r2SCAN, against HSE06's band edges run on BaSi5PN9 [Cm, no. 8], Cl at an interstitial site finished: donor ionisation energy (EC − ED) = 2.81 eV, acceptor ionisation energy (EA − EV) = 2.44 eV, distance of the deepest charge transition level from the closer band edge = 2.44 eV
r2SCAN, with faces that a learned potential relaxed and DFT didn't run on NdCoSiF [P4/nmm, no. 129], face: (0 0 1) finished: E_form of a 5 nm particle from MLFF-relaxed slabs not re-relaxed in DFT = -1.711 eV atom⁻¹
r2SCAN+rVV10 run on CsSnSe2S [P-1, no. 2] finished: ΔEf = -0.8 eV atom⁻¹
r2SCAN run on Bi3SnTa3WO16 [C2, no. 5] finished: shear modulus of elasticity = 49 GPa, elastic modulus (E) = 126 GPa
PBEsol run on La11Se12S4 [P-4, no. 81] finished: cell volume per atom = 26 Å3/atom
r2SCAN run on Ta2Os [I4/mmm], (112) surface finished: surface energy σ = 3.0 J m-2
r2SCAN+rVV10 run on Ba2Nd2Zn2H [I-4, no. 82] finished: cell volume per atom = 29 Å3/atom
r2SCAN+rVV10 run on chalcopyrite CuBSe2 [I-42d] finished: net magnetic moment μ = 0.0 μB/atom